Simulation summary

When an F atom (bonded to Mo; accepting an H bond from O) of intact adsorbed MoF6 on hydroxylated m-HfO2(-111) termination (per nm²: 2.3 terminal OH, 2.3 μ-OH, 2.3 H2O) (coverage 0.76 per nm²) is calculated with r2SCAN ΔSCF on r2SCAN+rVV10 geometries (remark: its lab check passed, but had no case like this; a bond of the surface opens; less sure, as electrons probably drifted into a level that the hole pulls down), the BE(F 1s) relative to E_vac of the surface prior to adsorption (single-line experimental calibration) is 690.14 eV.